- Sn<sub>4</sub>OSe<sub>3</sub> (#31): r²SCAN+rVV10 mass per unit volume 6.10 g/cm^3, energy relative to competing phases 83 meV per atom, E<sub>coh</sub> per atom 3.74 eV atom⁻¹
- NaCl-type AgI: r2SCAN mass per unit volume 6.78 g/cm^3, energy relative to competing phases 40 meV per atom, E<sub>coh</sub> per atom 2.33 eV atom⁻¹ [experiment: AgI (phase not stated): cohesive energy 453.23 kJ/mol (enthalpy of atomisation at 298 K); AgI (β): density 5.67 g/cm³ (β form or βγ mixture at ordinary temperature)]
- TbOI (P4/nmm): r²SCAN+rVV10 mass per unit volume 7.07 g/cm^3, energy relative to competing phases -174 meV per atom
- RbKBr<sub>6</sub> (#10): r2SCAN mass per unit volume 3.37 g/cm^3, energy relative to competing phases 8 meV per atom, E<sub>coh</sub> per atom 2.24 eV atom⁻¹
- Li<sub>5</sub>NCl<sub>2</sub> (#166): r²SCAN+D4 mass per unit volume 1.86 g/cm^3, energy relative to competing phases 0 meV per atom
- Sc3AlO (Pm-3m): r²SCAN+rVV10 mass per unit volume 3.56 g/cm^3, energy relative to competing phases -43 meV per atom, E<sub>coh</sub> per atom 5.44 eV atom⁻¹, DOS(E<sub>F</sub>) 0.63 per eV per atom
- Li<sub>5</sub>Ge<sub>2</sub> (#166): r2SCAN mass per unit volume 2.89 g/cm^3, energy relative to competing phases 0 meV per atom, E<sub>coh</sub> per atom 2.62 eV atom⁻¹, DOS(E<sub>F</sub>) 0.14 per eV per atom
- GaTeI (Pnnm): r²SCAN+D4 mass per unit volume 5.06 g/cm^3, energy relative to competing phases -29 meV per atom [experiment: GaTeI (phase not stated): density 4.75 g/cm³]
- Ir<sub>2</sub>P (#225): r2SCAN mass per unit volume 16.16 g/cm^3, E<sub>coh</sub> per atom 6.35 eV atom⁻¹, DOS(E<sub>F</sub>) 0.254 per eV per atom [experiment: density 16.163 g/cm³ (x-ray)]
- PbGeF6 (R-3m): r²SCAN+rVV10 mass per unit volume 6.52 g/cm^3, energy relative to competing phases -97 meV per atom, E<sub>coh</sub> per atom 4.29 eV atom⁻¹
- BaNiN (#131): r²SCAN+rVV10 mass per unit volume 6.35 g/cm^3, E<sub>coh</sub> per atom 4.54 eV atom⁻¹, DOS(E<sub>F</sub>) 0.41 per eV per atom
- NbOCl2 (C2): r²SCAN+D4 mass per unit volume 3.63 g/cm^3, energy relative to competing phases -38 meV per atom
- LiZnGa<sub>2</sub> (#123): LDA mass per unit volume 6.12 g/cm^3, DOS(E<sub>F</sub>) 0.27 per eV per atom
- RbTaO3 (R3m): r2SCAN mass per unit volume 7.87 g/cm^3, energy relative to competing phases 21 meV per atom, E<sub>coh</sub> per atom 6.28 eV atom⁻¹
- DyPd2Sn (P63/mmc): r2SCAN mass per unit volume 10.23 g/cm^3, energy relative to competing phases -23 meV per atom, DOS(E<sub>F</sub>) 0.46 per eV per atom
- PbI<sub>2</sub> (#227): r²SCAN+rVV10 mass per unit volume 5.94 g/cm^3, energy relative to competing phases -729 meV per atom, E<sub>coh</sub> per atom 2.73 eV atom⁻¹ [experiment: PbI2 (2H, P-3m1): density 6.16 g/cm³; PbI2 (P-3m1): cohesive energy 140.5 kcal/mol (298 K)]